First-principles data

DFT (r2SCAN) predicts that germanium at the calcium position in calcium difluoride (CaF2) [Fm-3m] has a μ_Ge in the PAW sphere at defect charge state q = -1 of 0.36 μ_B and a μ_Ge in the PAW sphere at defect charge state q = -3 of 0.34 μ_B.